Calculated properties

Ta₂GaC [R3m, #160] by GGA-PBEsol → C13 149.7 GPa, C33 339.7 GPa, C44 149.8 GPa, direction-averaged ωp 5.005 eV, unscreened plasma energy in the basal plane 5.862 eV, Drude plasma frequency for light polarized along c 2.530 eV